When the reaction O-H* + Ru(EtCp)2 → O-Ru(EtCp)* + EtCpH (Ru(EtCp)2 = bis(ethylcyclopentadienyl)ruthenium) at a full inhibitor layer of tris(dimethylamino)(methyl)silane (bound by SiMe(NMe2)3 + H* → SiC5H15N2* + C2H7N; 1.4 per nm²), less one molecule per cell, on amorphous SiO<sub>2</sub> with 4.1 OH per 100 Å² of surface (10 Pa gas pressure, 1.45 nm² cell) is calculated with transition-state theory on r2SCAN+rVV10 (remark: not checked against measurements; one patch of a glass that a learned potential made; the slab has a lower form; with estimated vibrations), the base-10 logarithm of the Arrhenius A factor for release of the gaseous product from the surface, in s⁻¹, at 250 °C is 18.9.